| Crystal | Space group | System | Functional | Remark | Isotropic ⁶⁹Ga hyperfine coupling a [MHz] | Axial ⁶⁹Ga hyperfine coupling b (A∥ = a + 2b) [MHz] |
|---|---|---|---|---|---|---|
| wurtzite GaN | P6<sub>3</sub>mc | manganese–oxygen defect pair (Mn<sub>Ga</sub>–O<sub>N</sub>), charge +1, spin 2, about Cs symmetry, nucleus: Ga with 4 N at 1.94 to 1.97 Å, 3.18 Å from the atom with the most spin, mean of 2 alike | r2SCAN on HSE06 geometries | the isotropic part lacks core polarization; in a test radical the isotropic part was over 25% off the all-electron value | 19.9 | 1.31 |
| monoclinic Ga<sub>2</sub>O<sub>3</sub> | - | zinc–lithium defect pair (Zn<sub>Ga</sub>–Li<sub>i</sub>), charge +2, spin 1, on the Ga site with 4 O at a mean 1.84 Å, about Cs symmetry, nucleus: Ga with 4 O at 1.83 to 1.86 Å, 3.25 Å from the atom with the most spin | hybrid DFT (HSE06) | the isotropic part lacks core polarization | -22.6 | 0.44 |